1. Ni1 Sn1 Y1 (space group P-62m, No. 189): DFT (r2SCAN) ΔE_f -0.68 eV per atom
2. As2 Cs1 O8 Ta1 (space group C2/m, No. 12): DFT (r2SCAN) ΔE_f -2.01 eV per atom
3. CuAu(CN)2 (space group P6/mmm): DFT-PBEsol ΔE_f 0.39 eV per atom
4. FeS2O7 (space group C2): r²SCAN+U ΔE_f -1.50 eV per atom
5. CuGaTe2 (copper gallium telluride) (space group Pna21, No. 33): r²SCAN+rVV10 ΔE_f -0.31 eV per atom; vs expt.: CuGaTe2 (I-42d): formation enthalpy -168.2 kJ/mol
6. Ga8O11 (space group P21/m): DFT (r2SCAN) ΔE_f -1.97 eV per atom
7. LaMnOTe (space group P21/m): r²SCAN+rVV10 ΔE_f -2.09 eV per atom
8. Al2V3Mo7O18 (space group P1): DFT (r2SCAN) ΔE_f -2.25 eV per atom
9. Ge2 Sc1 Zr2 (space group P4/mbm, No. 127): DFT (r2SCAN) ΔE_f -0.87 eV per atom
10. Mg3 P2 Sn1 Te2 (space group P-4m2, No. 115): DFT (r2SCAN) ΔE_f -0.69 eV per atom
11. spinel nickel ferrite (space group Fd-3m, No. 227): DFT (r2SCAN) ΔE_f -1.41 eV per atom; vs expt.: formation enthalpy -1077 kJ/mol (cubic)
12. I2 La1 O1 (space group C2/m, No. 12): r²SCAN+rVV10 ΔE_f -2.29 eV per atom